HSE06 ΔSCF on r2SCAN+rVV10 geometries predicts that an O atom (bonded to N and Si of the surface; accepting an H bond from O) of adsorbed atomic O on β-Si<sub>3</sub>N<sub>4</sub>(0001) surface with 6.0 OH and 6.0 NH groups per nm² (0.67 nm⁻² coverage) (remark: not checked against measurements; the surface is metastable, as it has a lower form; a bond of the surface opens; less sure, as electrons probably drifted into a level that the hole pulls down) has an oxygen 1s core-electron binding energy shift (ΔCEBE) from O bonded to 2 H in gaseous H<sub>2</sub>O of -1.29 eV.
LAK ΔSCF on r2SCAN geometries gives an O atom (neighbours In at 2.03 Å (which has 5 O), Ga at 2.08 Å (5 O), In at 2.26 Å (6 O), In at 2.33 Å (6 O); 2.65 Å from the defect) at an O vacancy holding one H (charge -1; as H on metal; the missing O was bonded to 2 In and 1 Ga; nearest metals Ga at 1.8 Å, In at 2.0 Å, In at 2.4 Å, In at 3.4 Å and In at 3.5 Å) in amorphous In-Ga oxide (In:Ga = 2:1) (remark: not checked against measurements; a learned potential made the glass; it may ionize in a larger cell; metals trap two of the electrons, and in HSE06 such forms are almost never as stable as charge +1; includes a lasting rearrangement of the glass; without the cell's charged background, about 0.2 eV higher per unit of positive charge) an O 1s core-level binding energy shift relative to the O average in the defect-free film of -0.21 eV.
PBEsol ΔSCF on r2SCAN+rVV10 geometries predicts that an O atom (in C6H14O3V; bonded to V) of the adsorbed product of the step Si-H* + VO(OiPr)3 → Si-VO(OiPr)2* + iPrOH on H/Si(100)-(2×1) (1 ML, one H per dimer atom) (0.85 nm⁻² coverage) (remark: not checked against measurements; the product may have lower forms; less sure, as electrons probably drifted into a level that the hole pulls down) has a core-level O 1s binding-energy shift (relative to O bonded to V in gaseous VO(OiPr)3) of -1.30 eV.
r2SCAN ΔSCF predicts that the Ta<sub>Hf</sub>-Va<sub>O</sub> complex in HZO (HfZrO<sub>4</sub>) (space group Pc, monoclinic) (polar orthorhombic phase, Hf and Zr in alternate (001) planes, charge -3, on the O site with 2 Zr at 2.04 to 2.16 Å and 1 Hf at 2.13 Å, atom: O with 1 Ta at 2.07 Å, 1 Zr at 2.08 Å and 1 Hf at 2.11 Å, 2.1 Å from the defect) (remark: such values missed their lab check) has a ΔE<sub>B</sub>(O 1s) relative to the same site in the perfect lattice of -0.60 eV, a ΔE<sub>B</sub>(O 1s) relative to the perfect-crystal O site average of -0.82 eV, an initial-state term of ΔE<sub>B</sub>(O 1s) (defective minus perfect crystal, same site) of -0.43 eV and a final-state relaxation contribution to the O 1s BE shift from the perfect-lattice value at the same site of -0.17 eV.
HSE06 ΔSCF on r2SCAN geometries predicts that an O atom (neighbours In at 2.05 Å (which has 6 O), In at 2.19 Å (5 O), In at 2.21 Å (6 O); 3.93 Å from the defect) at an O vacancy holding one H (charge -1; as H on metal; the missing O was bonded to 1 In and 2 Ga; nearest metals Ga at 1.7 Å, Ga at 1.9 Å, In at 2.2 Å, In at 3.2 Å and Ga at 3.5 Å) in indium gallium oxide (amorphous, 1 In per 2 Ga) (remark: not checked against measurements; a learned potential made the glass; the structure isn't a minimum in HSE06; metals trap two of the electrons, and in HSE06 such forms are almost never as stable as charge +1; without the cell's charged background, about 0.2 eV higher per unit of positive charge) has an O 1s core-level binding energy shift relative to the O average in the defect-free film of -1.13 eV.
r2SCAN ΔSCF gives the Al<sub>Hf</sub>-Ta<sub>Hf</sub> complex in m-hafnium oxide (charge 0, atom: O with 1 Al at 2.02 Å, 1 Ta at 2.05 Å and 1 Hf at 2.13 Å, 2.0 Å from the defect) (remark: such values missed their lab check) a ΔE<sub>B</sub>(O 1s) relative to the same site in the perfect lattice of 0.04 eV, a ΔE<sub>B</sub>(O 1s) relative to the perfect-crystal O site average of -0.20 eV, an initial-state term of ΔE<sub>B</sub>(O 1s) (defective minus perfect crystal, same site) of 0.15 eV and a final-state relaxation contribution to the O 1s BE shift from the perfect-lattice value at the same site of -0.11 eV.
PBEsol ΔSCF on r2SCAN geometries gives the In<sub>Ga</sub>-Zr<sub>Ga</sub> complex in monoclinic gallium oxide (charge +1, on the Ga site with 6 O at 1.94 to 2.07 Å, atom: O with 2 Ga at 1.88 to 2.12 Å, 1 Zr at 2.13 Å and 1 In at 2.23 Å, 2.1 Å from the defect) (remark: such values missed their lab check) a ΔE<sub>B</sub>(O 1s) relative to the same site in the perfect lattice of 0.31 eV and a ΔE<sub>B</sub>(O 1s) relative to the perfect-crystal O site average of 0.42 eV.
r2SCAN ΔSCF on HSE06 geometries gives an O atom (bonded to 1 Si at 1.62 Å and 2 Hf at 2.21 to 2.30 Å; 2.2 Å from the defect's centre; 5.3 Å into the amorphous HfSiO4 from the interface) at an O vacancy (charge 0; 5.7 Å into the amorphous HfSiO4 from the interface) in a stack of HfSiO<sub>4</sub>/Si(001) stack (remark: atoms' shifts narrowly missed their lab check; one small model of the interface) an O 1s binding energy shift with respect to the same atom without the defect of 0.04 eV.
HSE06 ΔSCF on r2SCAN geometries predicts that an O atom (neighbours In at 2.05 Å (which has 5 O), In at 2.06 Å (5 O), In at 2.14 Å (5 O); 2.54 Å from the defect) at an O vacancy with one H 3.5 Å away (charge -1; as H on metal; the missing O was bonded to 3 In and 1 Zn; the metals nearest to the vacant site are In at 1.9 Å, In at 2.2 Å, In at 2.2 Å, In at 2.4 Å and Zn at 2.9 Å) in a-InGaZnO (In:Ga:Zn = 4:2:3) (remark: not checked against measurements; a learned potential made the glass; it may ionize in a larger cell; metals trap two of the electrons, and in HSE06 such forms are almost never as stable as charge +1; without the cell's charged background, about 0.2 eV higher per unit of positive charge) has an O 1s core-level binding energy shift relative to the O average in the defect-free film of -1.75 eV.
LAK ΔSCF on r2SCAN geometries predicts that an O atom (neighbours Ga at 1.85 Å (which has 4 O), Ga at 1.96 Å (5 O), Zn at 2.01 Å (4 O), Ga at 2.18 Å (5 O)) in gallium zinc oxide (amorphous, 1 Ga per 1 Zn) (quenched sample no. 5, free of defects) (remark: not checked against measurements; a learned potential made the glass) has an O 1s core-level binding energy shift relative to the O average in the defect-free film of 0.24 eV.
r2SCAN ΔSCF on r2SCAN+rVV10 geometries gives a surface O atom (bonded to O and 4 La; 2.2 Å below the adsorbate-free surface's top heavy atom) beside reacted ClF3 (split into ClF (on La) and 2 × F (on La)) on clean h-La<sub>2</sub>O<sub>3</sub>(0001) surface (0.83 nm⁻² coverage) (remark: its lab check passed, but had no case like this; the substrate's O line converged slowly; other products may be lower; a little less sure, as it converged slowly) an E<sub>B</sub>(O 1s) − E<sub>B</sub>(substrate O 1s) of 3.03 eV and a final-state (screening) contribution to the O 1s binding energy shift from the substrate line of 0.38 eV.
r2SCAN ΔSCF on HSE06 geometries predicts that an O atom (bonded to 1 H at 0.99 Å, 1 Zn at 1.99 Å and 1 In at 2.02 Å; bonded to the added H; 2.1 Å into the amorphous InGaZnO4 from the interface) at Si on Ga's site with added H (charge +2; 2.6 Å into the amorphous InGaZnO4 from the interface) in a stack of all-amorphous HfO<sub>2</sub>-on-InGaZnO<sub>4</sub> stack (remark: atoms' shifts narrowly missed their lab check; one small model of the interface; includes a wider rearrangement of the stack) has an O 1s CLS vs. mean BE inside defect-free a-InGaZnO<sub>4</sub> of 0.94 eV.
HSE06 ΔSCF predicts that an O atom (bonded to 3 Al at 1.76 to 1.82 Å; 2.6 Å from the defect's centre; 2.9 Å into the amorphous Al2O3 from the interface) at an O vacancy (charge 0; 5.2 Å into the amorphous Al2O3 from the interface) in a stack of all-amorphous Al<sub>2</sub>O<sub>3</sub>-on-SiO<sub>2</sub> stack (remark: atoms' shifts narrowly missed their lab check; one small model of the interface) has an O 1s CLS vs. mean BE inside defect-free a-Al<sub>2</sub>O<sub>3</sub> of 0.64 eV.
PBEsol ΔSCF on r2SCAN geometries gives the Ge<sub>Si</sub>-Cu<sub>i</sub> complex in alpha-quartz silica (charge +1, atom: O with 1 Si at 1.66 Å, 1 Ge at 1.79 Å and 1 Cu at 1.92 Å, 1.8 Å from the defect) (remark: such values missed their lab check) an O 1s core-level shift relative to the perfect crystal of 1.55 eV.
r2SCAN ΔSCF on r2SCAN+rVV10 geometries predicts that an O atom (in C12H10Co2O6; bonded to C; one of 5 alike) of reacted dicobalt hexacarbonyl tert-butylacetylene (rearranged) on hydroxylated monoclinic ZrO<sub>2</sub>(-111) surface (4.5 bridging OH/nm²) (0.75 nm⁻² coverage) (remark: not checked against measurements; other products may be lower; less sure, as electrons probably drifted into a level that the hole pulls down) has a core-level O 1s binding-energy shift (relative to O bonded to C in gaseous CCTBA) of -0.75 eV and a final-state (screening) part of the O 1s shift (relative to O bonded to C in gaseous CCTBA) of -1.07 eV.
LAK ΔSCF on r2SCAN geometries predicts that the O atom (of those within 4 Å) whose 1s level changes most at an O vacancy (charge 0) in indium zinc oxide (amorphous, 1 In per 5 Zn) (remark: not checked against measurements; a learned potential made the glass; some sites may ionize in a larger cell; some sites include a lasting rearrangement of the glass) has an O 1s BE shift vs. the defect-free film's O mean (average of 24 sites) of -0.04 eV, an O 1s chemical shift with respect to the average O 1s binding energy in the defect-free film, lowest of 24 sites of -0.65 eV, an O 1s core-level binding energy shift relative to the O average in the defect-free film (maximum over 24 sites) of 0.54 eV, a 1σ width of the O 1s core-level shift (CLS) distribution for 24 sites of 0.34 eV, a ΔE<sub>B</sub>(O 1s) averaged over the 9 sites with a first coordination shell of 1 In and 3 Zn, measured from the mean O value in the film without defects of -0.02 eV and an O 1s core-level shift (CLS) averaged over the 8 sites with 4 Zn as bonded neighbours and referenced to the mean O binding energy in the defect-free film of 0.10 eV.